orthorhombic La2Cu2O5 (space group Pbam); HSE06; density of states within about 0.4 eV of the Fermi level 0.194 states/eV per atom
triclinic Sn3Si5C6Ge2 (space group P1), Al atom occupying a Si lattice site (site 5 of 5), sublattice concentration 1/10; HSE06; density of states within about 0.4 eV of the Fermi level 0.027 states/eV per atom
hexagonal Ba3RuN3 (space group P63/m); SOGGA; density of states within about 0.4 eV of the Fermi level 0.740 states/eV per atom
tetragonal Mn2IrRh2PtGa2 (space group P-4m2); N12; density of states within about 0.4 eV of the Fermi level 0.403 states/eV per atom; spin polarisation near the Fermi level 25.20 %; largest spin moment on one atom 3.502 μB
hexagonal SrCo3Ge2 (space group P6/mmm), Ir atom occupying a Co lattice site, sublattice concentration 1/18; PBEsol; density of states within about 0.4 eV of the Fermi level 0.944 states/eV per atom
Ni3Si (space group Pm-3m), Ti substituting for Si, 1 in 8; PBEsol; density of states within about 0.4 eV of the Fermi level 0.629 states/eV per atom
rhombohedral Sc3N2 (space group R-3m), S atom occupying a N lattice site, sublattice concentration 1/14; TM; density of states within about 0.4 eV of the Fermi level 0.589 states/eV per atom
Zr3InC (space group Pm-3m), Nb substituting for Zr, 8.33% Nb; r2SCAN+SOC (remark: doubtful: the cells may differ in a second way, such as a distortion that only some of them made, so their differences needn't come from the stated change); density of states within about 0.4 eV of the Fermi level 0.533 states/eV per atom
trigonal HfTi2Se6 (space group P-31c); r2SCAN+D3(BJ); density of states within about 0.4 eV of the Fermi level 0.236 states/eV per atom
ScTaC2 (space group Pmmn); r²SCAN; density of states within about 0.4 eV of the Fermi level 0.135 states/eV per atom
Fe2CoGa (space group P4/mmm), Si substituting for Ga, 1 in 8; PBEsol; density of states within about 0.4 eV of the Fermi level 0.849 states/eV per atom; spin polarisation near the Fermi level -55.04 %; net spin moment of the cell 47.42 μB; largest spin moment on one atom 2.438 μB
Mn13Si3 (space group Pm-3m), Fe substituting for Mn (site 2 of 4), 1 in 26; r2SCAN+rVV10 (remark: doubtful: the run may have ended in a false, metastable or unconverged electronic or spin state); density of states within about 0.4 eV of the Fermi level 0.556 states/eV per atom; spin polarisation near the Fermi level -18.69 %; net spin moment of the cell 75.3 μB; largest spin moment on one atom 3.552 μB
Sn7Ge2Si7 (space group P2), Sb substituting for Sn (site 4 of 5), 1 in 14; r2SCAN+SOC; density of states within about 0.4 eV of the Fermi level 0.186 states/eV per atom
Fe7PtNi6 (space group P4/mmm), Mn substituting for Fe (site 1 of 4), 14.3% Mn; AM05; density of states within about 0.4 eV of the Fermi level 0.928 states/eV per atom; spin polarisation near the Fermi level -21.76 %; net spin moment of the cell 21.4 μB; largest spin moment on one atom 2.609 μB
Hf4NbN5 (space group I4/m), neutral Hf vacancy, 30-atom cell; HSE12; density of states within about 0.4 eV of the Fermi level 0.196 states/eV per atom
Zr4Ti3N7 (space group P-1), neutral Ti vacancy (site 2 of 2), 28-atom cell; PBEsol; density of states within about 0.4 eV of the Fermi level 0.311 states/eV per atom